Computed values

amorphous InGaZnO4 generated with a cooling rate of 3 K/ps, Zn atom (bonded to 4 O; 2.32 Å from the defect) at interstitial H (charge +1; as a hydroxyl; nearest metals Zn at 2.3 Å, Ga at 2.4 Å, In at 2.5 Å, In at 2.8 Å and Zn at 3.0 Å) by r²SCAN (remark: not checked against measurements; a learned potential made the glass; includes a lasting rearrangement of the glass; without the cell's charged background, about 0.2 eV higher per unit of positive charge; with the core hole its sign may differ) => Zn 1s binding energy shift in the initial-state approximation, relative to the Zn mean in the pristine film -0.41 eV, initial-state Zn 1s core-level shift (CLS) from the same atom's binding energy in the pristine structure 0.04 eV
gallium zinc oxide (amorphous, 1 Ga per 5 Zn), Zn atom (bonded to 4 O; 3.05 Å from the defect) at interstitial H (charge +1; as a hydroxyl; nearest metals Zn at 2.4 Å, Zn at 2.5 Å, Zn at 2.5 Å, Zn at 2.6 Å and Zn at 2.6 Å) by r²SCAN (remark: not checked against measurements; a learned potential made the glass; without the cell's charged background, about 0.2 eV higher per unit of positive charge; with the core hole its sign may differ) => Zn 1s binding energy shift in the initial-state approximation, relative to the Zn mean in the pristine film -0.29 eV, initial-state Zn 1s core-level shift (CLS) from the same atom's binding energy in the pristine structure 0.01 eV
indium zinc oxide (amorphous, 1 In per 3 Zn), Zn atom (bonded to 4 O; 2.45 Å from the defect) at interstitial H (charge +1; as a hydroxyl; nearest metals Zn at 2.4 Å, Zn at 2.5 Å, Zn at 2.5 Å, Zn at 2.5 Å and In at 2.6 Å) by r²SCAN (remark: not checked against measurements; a learned potential made the glass; without the cell's charged background, about 0.2 eV higher per unit of positive charge; with the core hole its sign may differ) => Zn 1s binding energy shift in the initial-state approximation, relative to the Zn mean in the pristine film 0.13 eV, initial-state Zn 1s core-level shift (CLS) from the same atom's binding energy in the pristine structure -0.03 eV
amorphous mixed oxide of indium, gallium and zinc in the atomic proportions 4:2:3, Zn atom (bonded to 4 O; to 5 O without the defect; 2.47 Å from the defect) at interstitial H (charge -1; as H on metal; nearest metals In at 1.8 Å, In at 2.1 Å, Zn at 2.5 Å, Ga at 2.5 Å and Zn at 3.2 Å) by r²SCAN (remark: not checked against measurements; a learned potential made the glass; usually not the lowest form at this charge; without the cell's charged background, about 0.2 eV higher per unit of positive charge; with the core hole its sign may differ) => Zn 1s binding energy shift in the initial-state approximation, relative to the Zn mean in the pristine film 0.14 eV, initial-state Zn 1s core-level shift (CLS) from the same atom's binding energy in the pristine structure 0.21 eV
amorphous mixed oxide of indium, gallium and zinc in the atomic proportions 1:3:2, Zn atom (bonded to 5 O; 3.31 Å from the defect) at an O vacancy (charge +2; the missing O was bonded to 1 In and 3 Ga; nearest metals Ga at 2.2 Å, In at 2.3 Å, Ga at 2.5 Å, Ga at 2.6 Å and Ga at 3.0 Å) by r²SCAN (remark: not checked against measurements; a learned potential made the glass; without the cell's charged background, about 0.2 eV higher per unit of positive charge; with the core hole its sign may differ) => Zn 1s binding energy shift in the initial-state approximation, relative to the Zn mean in the pristine film -0.06 eV, initial-state Zn 1s core-level shift (CLS) from the same atom's binding energy in the pristine structure -0.21 eV